Computed values

A suspended (100)-oriented film, 0.69 nm in thickness, of ScAl₂ in No. 227 (7-layer slab, Al-terminated on both sides) was studied in PBEsol on rescaled r2SCAN geometries (remark: not checked against measurements; the relaxation wasn't fully converged), where its energy per atom relative to the bulk crystal at 0 K (excess atoms referenced to Al metal) equals 0.480 eV per atom and its nominal-area surface energy γ (0 K, excess atoms at the chemical potential of bulk Al metal) equals 1.49 J/m^2.

Within HSE, the B_{Si}-Cl_{C} associate in 4H-carborundum in No. 186 (4H polytype, charge -1, spin 1/2, on the hexagonal site of C and the quasi-cubic site of Si, about C1 symmetry, nucleus: Si with 4 C at 1.88 to 1.90 Å, 2.67 Å from the atom with the most spin) (remark: the isotropic part lacks core polarization) is found to have a ²⁹Si a_iso of -10.1 MHz and an anisotropic part b of the silicon-29 hyperfine interaction (where A∥ = a + 2b) of -1.63 MHz.

a vacuum-separated Hf₀.₅Zr₀.₅O₂ (001) slab containing 6 cation planes and constructed from the tetragonal structure (space group P42/nmc) (indexed with a = 3.6 Å, b = 3.6 Å, c = 5.2 Å, alternating Hf/Zr layers, coverage of 1 HF per 26 Å² surface cell on each side) was studied in r2SCAN+rVV10 (remark: not checked against measurements; the film left that phase as it relaxed, and what it became depends on the search), where its excess normal force per unit width per face along the 5.06 Å cell edge (positive in tension) equals -5.32 N/m, its surface excess stress per side of the slab, at right angles to the 5.06 Å cell axis (negative if compressive) equals -4.15 N/m and its absolute excess shear stress per surface along the 5.06 Å lattice vector equals 1.96 N/m.

Al at the Σ11 (113)[1-10] symmetric tilt grain boundary in fcc Au (most stable interstitial site, one solute atom per 0.71 nm²) was studied in r²SCAN (remark: this method missed its lab check), where its segregation energy relative to a substitutional site in bulk Au (negative = favorable segregation) equals 0.56 eV.

The reaction Ge2H6(g) + Cl* → GeH3* + GeH3Cl(g) (exchange with a surface group; the two bonds swap partners) at a surface Ge atom on Ge(001) surface with a 2×1 surface unit cell and Cl termination (2.56 nm² simulation cell) was studied in r2SCAN+rVV10, where its zero-point vibrational contribution to ΔE_ads in the pre-reaction state equals 0.02 eV and its zero-point correction to ΔE_rxn, from the separated reactants to the separated products equals 0.02 eV.

Within r²SCAN, the Hf_{In}-Fᵢ associate in c-diindium trioxide (charge 0, on the In site with 6 O at 2.13 to 2.23 Å, atom: F with 1 Hf at 2.10 Å, 2 In at 2.21 to 2.27 Å and 6 O at 2.35 to 2.69 Å, part of the defect) is found to have a ground-state partial charge on fluorine from Bader analysis of -0.79 e.

Within r2SCAN ΔSCF on r2SCAN+rVV10 geometries, a C atom (bonded to 3 H and C) of intact adsorbed acetic acid on (2×1)-reconstructed bare diamond(100) surface with unbuckled dimers (adsorption density 0.99 nm⁻²) (remark: a lower magnetic state wasn't used; at best metastable, as a reacted form is lower) is found to have a C 1s binding energy (referenced to the vacuum level of the adsorbate-free surface, calibrated to one measured line) of 289.76 eV, a ΔBE(C 1s) vs. the substrate peak of -1.20 eV, a C 1s XPS shift due to initial-state effects, measured from the substrate's own peak of -2.39 eV and a final-state contribution to the C 1s core-level shift relative to the substrate peak of 1.19 eV.

Within r2SCAN+rVV10, w-AlN with 25% of the cation sites occupied by Mg and 25% by Hf (dopants in fully substituted c-axis columns) (no applied stress or strain, modeled with an Al₂₄Mg₁₂Hf₁₂N₄₈ cell) is found to have a CN_eff(Al) of 4.0, a mean bond length around Al of 1.902 Å, a CN_eff(Mg) of 3.9, a mean bond length around Mg of 2.081 Å, a CN_eff(Hf) of 4.2 and a mean bond length around Hf of 2.075 Å.

Within rev-vdW-DF2, Al(CH₃)₃ adsorbed on Cl-precovered (8.6 nm⁻²) Al-terminated Al₃Ta(110) (periodic surface cell of 1.4 square nanometres) (remark: the surface itself rearranges; the layer rearranges into a lower form than its reference; the layer has a lower arrangement that the search missed; may include a further rebuilding of the surface) is found to have an adsorbate net charge from Bader charge analysis of 0.01 e, a ΔΦ_ads of 0.30 eV and a highest adsorbate normal-mode frequency (harmonic approximation) of 3005 cm-1.

an La atom dissolved interstitially in amorphous Al₃O₃N (defect charge +2, energetically preferred site of each cell, arithmetic mean over cells) was studied in r²SCAN (remark: this method missed its lab check; a learned potential made the glass; charge or spin leaves the guest in some cells), where its separation of the lanthanum atom from its closest neighbor equals 2.27 Å.

The Ga_{Si}-Ge_{Si} associate in low quartz (silicon(IV) oxide) (charge +1, spin 1, about C1 symmetry, nucleus: Ga with 4 O at 1.73 to 1.95 Å, part of the defect, 1.95 Å from the atom with the most spin) was studied in HSE (remark: the isotropic part lacks core polarization), where its smallest-magnitude principal value of the ⁶⁹Ga hyperfine tensor equals -69.0 MHz, its ⁶⁹Ga principal hyperfine coupling constant (second largest in magnitude) equals -71.6 MHz and its ⁶⁹Ga A-tensor eigenvalue of largest magnitude equals -73.5 MHz.

Within r²SCAN, O interstitial close to the Si(001)/SiO₂ interface (0.4 Å from interface 1 into the Si, 2×Si bonds at Q = +2, 2×Si bonds at Q = -2, EF at Si valence-band top, chemical potential from the isolated O₂ molecule) (remark: one site in one model; includes a wider rearrangement of the stack; its rebonding leaves an atom further out short of a bond; not checked against measurements) is found to have a ΔEf, charge state -1 of -1.04 eV and a ΔEf, charge state -2 of 0.01 eV.

Within r2SCAN molecular dynamics, one impact of a neutral 50 eV Ar atom on clean Cu(111) surface (55° off-normal incidence, aimed along a line 1.03 Å from one top-layer Cu atom and 1.82 Å from another, substrate temperature 0 K, depths relative to the highest substrate atom, negative above it) (remark: one trajectory, not a mean) is found to have a projectile dNN (t = 0.8 fs) of 4.04 Å, a projectile dNN (t = 5 fs) of 3.66 Å, a projectile dNN (t = 9.2 fs) of 3.20 Å, a projectile dNN (t = 13.4 fs) of 2.83 Å, a projectile dNN (t = 17.6 fs) of 2.57 Å and a projectile dNN (t = 21.8 fs) of 2.40 Å.

Within HSE06-D3(BJ)//r2SCAN+rVV10 with a CCSD(T) cluster correction, the etch step (*N)3Si(NH2) + HF(g) + H2O(g) → (*N)3SiF + H2O(g) + NH3(g) (HF replacing NH2, with H2O as the proton's relay) on β-Si₃N₄(101̄0) with surface group densities of 4.5 nm⁻² for NH₂ and 4.5 nm⁻² for NH (lateral cell size: 1.32 nm²) (remark: not checked against measurements) is found to have an energy of reaction for infinitely separated reactants and products of -0.89 eV and an energy change on forming the adsorbed products from the separated reactants of -1.91 eV.

The close-packed steps, alternately of type A and type B, between (0001) terraces of elemental ruthenium in No. 194 (one-layer steps of two kinds in turn on the unreconstructed vicinal (011̄4), 4.7 Å terraces, for the Ru atom having 11 neighbours within 3.15 Å) was studied in GGA-PBEsol, where its atomic shift from the bulk-truncated position perpendicular to the vicinal plane (positive toward the vacuum) equals 0.05 Å, its mean signed deviation of bond lengths from their bulk values equals 0.0 % and its centre of the occupied d band (εd − EF) equals -3.07 eV.

The recoil ejection of Mo from the surface of initially bare Mo(110), then modified (added N: 3.6 per nm²) (kick along the outward normal to the Mo atom, which has 10 Mo-Mo and 1 Mo-N bonds to the surface and lies 1.08 Å below the highest atom, 0.84 nm² cell at 0 K) was studied in r2SCAN molecular dynamics (remark: this method missed its lab check on differences between elements' cohesive energies; it probably has to squeeze past another atom), where its energy threshold for recoil-induced ejection (E_thr) equals 11.2 eV and its ratio of threshold recoil energy to frozen-atom removal energy equals 1.28.